With r2SCAN+rVV10, we obtain for P63/mmc C(0001) on C2/c Ta2O5(100) a shortest interfacial contact distance of 2.83 Å and an interface dipole of -0.414 eV. With r2SCAN+rVV10, we obtain for a cubic AuZn(110)/cubic ZnSe2(110) stack, lattice match 2 a shortest interfacial contact distance of 2.41 Å and an interface dipole of 0.0432 eV. Calculations on a tetragonal TiAl(001)/orthorhombic Rb2ZnCl4(001) stack with r2SCAN+rVV10 yield a shortest interfacial contact distance of 2.53 Å and an interface dipole of 2.60 eV. Calculations on a tetragonal CoPt(001)/rock-salt NiO(100) stack with r2SCAN+rVV10 yield a shortest interfacial contact distance of 1.98 Å and an interface dipole of 0.595 eV. Calculations on P6/mmm YCu5(10-10) on C2/m Ni3Sn4(100), fit 2 with r2SCAN+rVV10 yield a shortest interfacial contact distance of 2.32 Å. With r2SCAN+rVV10, we obtain for a hexagonal Sm(0001)/hexagonal MoSe2(0001) stack a shortest interfacial contact distance of 2.87 Å and an interface dipole of -1.17 eV. Calculations on a rhombohedral SrSn2As2(0001)/B3 AlSb(111)B stack with r2SCAN+rVV10 yield a shortest interfacial contact distance of 2.48 Å and an interface dipole of -0.282 eV. Calculations on an orthorhombic IrGe(001)/ferroelectric orthorhombic HfO2(100) stack with r2SCAN+rVV10 yield a shortest interfacial contact distance of 1.89 Å and an interface dipole of 0.128 eV.